Computed values

At the LDA level, TaSF2 in P4/mmm (+2% biaxial strain in the (001) plane) (remark: doubtful) shows an E(ε) − E(0) of 14.35 meV per atom.

At the revTPSS level, GaIn₂PSb₂ in I4̄m2 (ε_[001] = +2%, uniaxial) shows an E(ε) − E(0) of 1.649 meV per atom and a uniaxial tensile stress (negative in compression) of 1.009 GPa.

According to MACE-MPA-0 (machine-learned potential), ZrO2 in P42/nmc (+2% biaxial strain in the (001) plane) has an E(ε) − E(0) of 14.34 meV per atom and an average in-plane normal stress (+ tensile, − compressive) of 9.553 GPa.

According to PBEsol, Cd₇HgS₆Te₂ in P3m1 (under biaxial strain of +1% in the (0001) plane) has an E(ε) − E(0) of 1.248 meV per atom and an average in-plane normal stress (+ tensile, − compressive) of 0.876 GPa.

At the rev-vdW-DF2 level, 2H-MoTe2 in P63/mmc (+0.5% uniaxial strain along [11-20]) shows an E(ε) − E(0) of 0.213 meV per atom and a uniaxial tensile stress (negative in compression) of 0.535 GPa.

According to MACE-MPA-0 (machine-learned potential), half-Heusler IrMnSb (ε_[001] = -1.2%, uniaxial) has an E(ε) − E(0) of 0.925 meV per atom and a uniaxial tensile stress (negative in compression) of -1.308 GPa.

At the MACE-MPA-0 (machine-learned potential) level, FeMnNi₆ in P4/mmm (+3.6% biaxial strain parallel to (110), zero out-of-plane strain) shows an E(ε) − E(0) of 38.25 meV per atom and an average in-plane normal stress (+ tensile, − compressive) of 13.75 GPa.

According to MACE-MPA-0+D3(BJ) (machine-learned potential), Cd₃O₅Si in P4/nmm (under biaxial strain of -0.5% in the (001) plane) has an E(ε) − E(0) of 0.259 meV per atom and an average in-plane normal stress (+ tensile, − compressive) of -0.635 GPa.